At the PBEsol (partly with r2SCAN force constants) + T-matrix level, the point defect Ag_Si in 4H-silicon carbide (No. 186) (4H crystal, h site of the Si sublattice, uncharged defect, spin 2S = 3) (remark: not checked against measurements; leaves out scattering by the defect's spin or reorientation; from a small supercell, whose images affect the defect strongly) shows a lowest resonant phonon-scattering frequency (sharp or broad, from the scattering phase shifts) of 3.7 THz.